Calculations on C on Si's site next to interstitial N in diamond cubic Si (Fd-3m) (charge 0, C1 symmetry, local vibrational mode: the 2nd highest of 5) with RPBE at r²SCAN's lattice yield a harmonic frequency calculated in the 64-atom host supercell with one k-point of 730 1/cm.